Calculated properties

FeC$_{2}$ (#59); RPA@PBEsol (remark: doubtful: it includes the strain energy of another functional's geometry); heat of formation: 0.57 eV atom⁻¹
ordered In$_{0.2}$Ga$_{0.8}$P$_{0.6}$As$_{0.4}$ (#160); SevenNet-0+D3(BJ) (machine-learned potential); lowest optical-branch frequency at the BZ center (negative for an imaginary mode): 38.53 cm⁻¹
NiAs-type SnCu (#194), under biaxial strain of +2.4% in the (10$\bar{1}$0) plane, other dimensions fixed; r²SCAN (remark: without LO-TO splitting); top zone-centre optical mode: 197 cm⁻¹
AlB3SbAs3 (Pm); N12-SX; computed band gap E$_{g}$: 1.19 eV
rock-salt LaN (Fm-3m); HSE (remark: doubtful: it includes the strain energy of another functional's geometry); heat of formation: -1.43 eV atom⁻¹ [observed: formation enthalpy -72 kcal/mol (NaCl type)]
KRbLaYTe$_{4}$ (#10); DFT-LDA; computed min. direct gap: 1.360 eV
In2TeS4 (C2/m); rVV10; lowest optical-branch frequency at the BZ center (negative for an imaginary mode): -43.78 cm⁻¹
MoP$_{2}$ (#36); PET-OMat-S (machine-learned potential); lowest optical-branch frequency at the BZ center (negative for an imaginary mode): 181.4 cm⁻¹
SrAl$_{2}$Te$_{4}$ (#97), -2.25% biaxial strain parallel to (001); GGA-PBEsol; total (electronic + ionic) dielectric constant: 12.5
GaAsSiTe (#156); rev-vdW-DF2; Voigt–Reuss–Hill shear modulus: 20.02 GPa; aggregate Young's modulus Y (VRH): 49.28 GPa; C11: 99.99 GPa; C12: 22.27 GPa; C13: 18.13 GPa; C33: 23.84 GPa
LaPdMnGe$_{2}$ (#119); GGA-PBEsol; lowest optical-branch frequency at the BZ center (negative for an imaginary mode): 75.22 cm⁻¹
Mn$_{3}$ZnC (#221), +2.4% biaxial strain parallel to (110); GGA-PBEsol (remark: doubtful); strain energy: 7.073 meV atom⁻¹
SrCaSbI (#160); PET-OMAD-S (machine-learned potential) (remark: without LO-TO splitting); top zone-centre optical mode: 173 cm⁻¹
LuAgOSe (#129); rMS-RPBEl (remark: doubtful); harmonic average of the effective mass of holes over crystal directions: 0.405 m_e
ordered Zn$_{0.5}$Cd$_{0.5}$Te (#26); r²SCAN; mass per unit volume: 5.653 g/cm3; nearest-neighbor distance averaged over all atoms: 2.697 Å; lattice parameter a: 4.455 Å; unit-cell parameter b: 7.764 Å; unit-cell parameter c: 7.354 Å; average distance from Zn to its 4 nearest neighbors: 2.663 Å
LuHOSe (#11); r2SCAN+D3(BJ) (remark: doubtful: it includes the strain energy of another functional's geometry); heat of formation: -2.15 eV atom⁻¹